Calculated properties

formula	space group	case	method	remark	result	measured
KCdCl3	Pnma	(010) surface, 6.1 Å film	HSE06	-	EA 3.20 eV	-
scotlandite (O₃PbS)	-	(010) surface, slab thickness = 10.6 Å	r²SCAN+rVV10	-	EA 2.88 eV	-
InGaAlP3	Cm	(010) surface, 5.9 Å film	r²SCAN+D3(BJ)	-	EA 4.80 eV	-
YAlO3	R-3c	-	SCAN	-	calculated min. direct gap 5.698 eV	-
HfTiO4	I41/a	-	HSE06	doubtful: it includes the strain energy of another functional's geometry	formation energy referenced to the P42/nmc phases of HfO₂ and TiO₂ -69.58 meV per atom	-
Au3Bi	Pmmn	(001) surface, 12.3 Å film	LDA	doubtful	density of states N(E) averaged over approximately E_F ± 0.2 eV 0.375 states/eV per atom	-
B20 NiSi	P2₁3	(001) surface, slab thickness = 8.9 Å	PBEsol	-	E_vac − E_F 4.80 eV	NiSi (Pnma): work function 4.82 eV
Na₃W₅	R32	-	PBE+rVV10L	-	density of states N(E) averaged over approximately E_F ± 0.4 eV 0.904 states/eV per atom	-
ordered Rb₀.₅Na₀.₅HO	Pm	-	PBE	-	lattice parameter along the a axis 4.289 Å; unit-cell edge length b 4.126 Å; length of lattice vector c 6.126 Å; theoretical density 2.293 g/cc; average nearest-neighbor distance 1.507 Å; Rb–neighbour distance averaged over the 15 closest atoms 3.155 Å	-
F₃Mo	R3̄c	-	rev-vdW-DF2	-	maximum spin magnetic moment on a single atom 2.423 μ_B	ordered moment 3 μB (distorted ReO3 type, for Mo)
chalcopyrite AgGaS₂	I4̄2d	(110) surface, slab thickness = 6.1 Å	PBE	-	average nearest-neighbor distance 2.306 Å; slab thickness between the outermost nuclei 4.856 Å; minimum atomic pair distance r_min 2.188 Å	-
HfNTi	Cmmm	point defect V_Ti×, 24-atom supercell, elemental reference states	PBE	doubtful: it includes the strain energy of another functional's geometry	formation enthalpy 3.28 eV	-
Al₃C₃In	P6̄m2	point defect Al_In×, 28-atom supercell, elemental reference states	WC	doubtful: it includes the strain energy of another functional's geometry	formation enthalpy -0.69 eV	-
W	-	(110) film, about 11 Å thick, with silver in place of the outermost tungsten	optB86b-vdW	-	density of states N(E) averaged over approximately E_F ± 0.2 eV 0.667 states/eV per atom	-
Al3PAs2	P3m1	(11-20) surface, 4.0 Å film	optB88-vdW	doubtful: it includes the strain energy of another functional's geometry	E_surf 0.77 J/m^2	-
In₂Li	P3̄m1	-	PBE+D3(BJ)+SOC	-	density of states N(E) averaged over approximately E_F ± 0.4 eV 0.348 states/eV per atom	-
As₂F₂NPSb₄	Cm	-	PBE	doubtful: the cell and its end members may not have kept one structure	formation energy referenced to the C2/m phases of Sb₂AsPF and Sb₂AsNF 26.21 meV per atom	-
O₂Zr	-	(100) film, ≈10-Å-thick layer	HSE06@PBE	-	ionisation energy 8.53 eV	-
Pb2SnS3	P21/m	(010) surface, 4.2 Å film	HSE06@PBE	-	ionisation energy 5.28 eV	-
ScBiSb2Se2Te4	-	sheet	SCAN	doubtful	ionisation energy 5.58 eV	-
In₂N₆ScY₃	Pmmm	point defect V_In×, 24-atom supercell	HSE06	doubtful: the moment doesn't fit the electron count, so bands are partly filled on this k-mesh	calculated largest gap near E_F 1.263 eV; calculated E_LUMO − E_HOMO 0.000 eV; total spin magnetic moment of the cell 2.5 μ_B; maximum spin magnetic moment on a single atom 0.571 μ_B	-
ordered TaMoS₂.₅Se₁.₅	Pm	-	r²SCAN+rVV10	doubtful: it includes the strain energy of another functional's geometry	enthalpy of formation -1.02 eV atom⁻¹	-
θ-Al₂O₃	C2/m	(100) surface, slab thickness = 11.6 Å	PBE	-	EA 2.62 eV	Al2O3 (amorphous): electron affinity 3 eV
3R-MoSSe	R3m	sheet, 2 layers	LDA	doubtful	ionisation energy 5.98 eV	-